Simulation summary

## Tl4In4I3ClBr4 (space group I4mm)
DFT (LDA) results
remark: doubtful: the cell and its end members may not have kept one structure
excess enthalpy over a mechanical mixture of P4mm TlInClBr and P4mm TlInIBr: 8.247 meV atom⁻¹